DFT results

formula	space group	theory	ΔE_mix vs. Cm Rb4TeSSe4 and Cm Cs4TeSSe4 [meV per atom]
ordered Cs1.5Rb0.5Te0.5S0.5Se2	Cm, monoclinic	MS0	7.673